Computed values

Formula & Space group & System & Functional & Remark & Result \\
\hline
Zr2MnIr2NiAl2 & P-4m2, tetragonal & - & r2SCAN & - & DOS near E_F (about ±0.4 eV) 0.516 states/eV per atom \\
HfTi4C5 & I4/m & - & HSE12s & - & DOS near E_F (about ±0.4 eV) 0.099 states/eV per atom \\
Zr3PtPd2Al3 & P31m, trigonal & copper on the palladium site, site fraction 1/6 & SG4 & - & DOS near E_F (about ±0.4 eV) 0.668 states/eV per atom \\
BaCaPb (101) surface & P4/nmm, tetragonal & film 8.9 angstroms in thickness & N12-SX & doubtful: the gap is so narrow that the bands may be crossed or inverted & calculated direct gap E_g,dir 0.301 eV \\
Co2CrS4 & P-42m, tetragonal & - & optPBE-vdW & - & DOS near E_F (about ±0.4 eV) 0.755 states/eV per atom; spin polarisation of the electronic states near the Fermi level 19.16 %; maximum local spin moment 0.759 μB \\
Zr3CuAl3Si2 & P31m & Pb substituting for Al, 1 in 9 & HSEsol & - & DOS near E_F (about ±0.4 eV) 0.302 states/eV per atom \\
Ta2Mo2S3Se5 & P3m1, trigonal & neutral tantalum-on-molybdenum antisite defect (site 2 of 2), periodic cell with 36 atoms & r2SCAN+rVV10 & - & average outward breathing displacement of the defect's nearest neighbours 0.033 Å; maximum atomic displacement in the host lattice 0.041 Å \\
Sn3Ge4C & P3m1 & - & LDA & - & DOS near E_F (about ±0.4 eV) 0.147 states/eV per atom \\